First-principles data

crystal; case; theory; remark; result
otherwise H-covered Si(001)-2×1; "reaction AsH2* + H* → AsH* + H2(g) (elimination from an adsorbed fragment; the group's H leaves with the other site's H) at neighbouring atoms of two dimers in one row (Si-AsH2 and Si-H), 2.36 nm² cell"; rev-vdW-DF2//r2SCAN+rVV10; "not checked against measurements; the path's product lies well above the lowest"; reaction energy, final state = products on the surface before desorption 1.98 eV
CH3CHCH(ad) → CH3CCH(ad) + H(ad) on β-Mo2N(001) (Mo/N-terminated); -; RPBE//rev-vdW-DF2; not checked against measurements; reaction energy for separately adsorbed reactants and products -0.06 eV